DFT results

vdW-DF-C09 gives Mo2SeTe3 (C2/m) a computed minimum vertical band gap of 0.941 eV.
HSE12s gives the (010) surface of strontium metasilicate (#33) (t_film = 5.6 Å) a computed minimum vertical band gap of 5.237 eV.